Simulation summary

| Compound | Symmetry | System | Functional | ΔE_ads of undissociated N2 at the RPBE level [eV] |
|---|---|---|---|---|
| CaIn2P2 | P63/mmc | (10-10) surface | RPBE | -0.08 |
| orthorhombic Mn11Sn8 | No. 62 | (100) surface | RPBE | -0.52 |
| orthorhombic Hf3FeN | No. 63 | (130) surface | RPBE | -2.41 |
| trigonal ordered EuIn1.5Al0.5 | No. 156 | (0001) surface | RPBE | -0.31 |
| Y3Ge4 | Cmcm | (010) surface | RPBE | -0.43 |
| hexagonal Sc10Ge3Sb3 | No. 189 | (0001) surface | RPBE | -2.68 |
| trigonal Ti2Re | No. 164 | (0001) surface | RPBE | -1.73 |
| orthorhombic U | - | (001) surface | RPBE | -1.51 |
| cubic SrVO3 | Pm-3m | (100) surface | RPBE | -0.11 |
| YNi5Si3 | Pnma | (100) surface | RPBE | -0.65 |
| Ca3RhGa3 | C2/m | (20-1) surface | RPBE | -0.14 |
| orthorhombic Y2NiGaGe5 | No. 38 | (001) surface | RPBE | -0.44 |